DFT results

Task: estimate the HSE06+BSE result for TlNa$_{2}$KBrCl$_{3}$ in Pm, No. 6 ((001)-plane biaxial strain: +1.5%).
Answer: E$_{b}$ (lowest direct exciton) 0.752 eV, energy of the first bright exciton 3.972 eV and refractive index at 589 nm including excitonic effects 1.985

Task: estimate the DFT-LDA result for VAg in P4/nmm.
Answer: V/N 14.4 Å³ per atom

Q: What does optB88-vdW+U give for CrAs$_{2}$ in P6$_{3}$/mmc, No. 194?
A: The lowest optical phonon frequency at Γ (imaginary shown as negative) is 58.66 cm⁻¹.

Task: estimate the HISS result for BiTa$_{2}$K$_{3}$O$_{9}$ in P$\bar{3}$m1, No. 164 ((0001)-plane biaxial strain: +0.75%).
Answer: theoretical minimum direct band gap 4.472 eV, energy relative to the unstrained structure 1.655 meV atom⁻¹ and average in-plane normal stress (+ tensile, − compressive) 2.721 GPa

Q: What does r²SCAN give for CdBa$_{2}$Se$_{2}$F$_{2}$ in P$\bar{4}$m2, No. 115?
A: The lowest optical phonon frequency at Γ (imaginary shown as negative) is 60.75 cm⁻¹, the relative permittivity ε$_{r}$ (electronic contribution, averaged over directions) is 4.493, the n$_{∞}$ (orientational average) is 2.120 and the birefringence Δn (n$_{e}$ − n$_{o}$) is -0.185.

Task: estimate the r²SCAN result for AlAgS$_{2}$ in P3m1, No. 156 ((0001)-plane biaxial strain: -1.5%) (remark: without LO-TO splitting).
Answer: ω$_{max}$(Γ) 459 cm⁻¹

Task: estimate the optB88-vdW result for ZrRuN in P4/nmm.
Answer: density of states within about 0.2 eV of the Fermi energy 0.755 states/eV per atom

Q: What does MS1 give for Hf3TiCN3 in I4mm?
A: The density of states within about 0.2 eV of the Fermi energy is 0.283 states/eV per atom.